DFT results

* La3LuCu2O8 (P4mm): r2SCAN+U largest spin moment within a sphere 0.57 μB
* Cu3TiO4 (P2/m): r2SCAN+U largest spin moment within a sphere 0.63 μB
* MnCu8 (I4/mmm): DFT (r2SCAN) largest spin moment within a sphere 3.91 μB
* TlMnGeSe3 (P21/m): r2SCAN+rVV10 largest spin moment within a sphere 3.94 μB
* CuTi2Se4 (C2/m): DFT (r2SCAN) largest spin moment within a sphere 0.39 μB
* MgGa2V3O8 (C2/m): r2SCAN+U largest spin moment within a sphere 1.84 μB
* TaMnRu2 (Fm-3m): DFT (r2SCAN) largest spin moment within a sphere 3.83 μB
* Sc3In2Al (P4/mmm): DFT (r2SCAN) largest spin moment within a sphere 0.42 μB
* K2TcBr5Cl (I4mm): r2SCAN+rVV10 largest spin moment within a sphere 2.07 μB
* V6Mo2Mn (C2/m): DFT (r2SCAN) largest spin moment within a sphere 1.69 μB
* MoCrAs3 (C2/m): DFT (r2SCAN) largest spin moment within a sphere 2.35 μB
* Rb2Cu2NiF6 (C2/m): r2SCAN+U largest spin moment within a sphere 1.74 μB
* Hf2Mn5B4 (Fmmm): DFT (r2SCAN) largest spin moment within a sphere 2.97 μB
* Cu4NiS4 (I-42m): DFT (r2SCAN) largest spin moment within a sphere 0.83 μB
* K4UTa3O12 (Im-3m): r2SCAN+U largest spin moment within a sphere 0.88 μB
* SrIrO4 (Cmc21): DFT (r2SCAN) largest spin moment within a sphere 0.91 μB, best other order less best altermagnet -25 meV per magnetic atom